Simulation summary

am-InGaZnO<sub>4</sub>, In atom (bonded to 4 O and 1 H; to 5 O without the defect; 2.04 Å from the defect) at an O vacancy holding one H (charge +1; as H on metal; the missing O was bonded to 1 In and 3 Zn; nearest metals Zn at 1.9 Å, Zn at 2.0 Å, In at 2.0 Å, Zn at 2.8 Å and Zn at 3.3 Å) by HSE06 on r2SCAN geometries (remark: such values missed their lab check, which had only other elements; a learned potential made the glass; includes a lasting rearrangement of the glass) → quadrupole coupling constant C_Q of ¹¹⁵In 231 MHz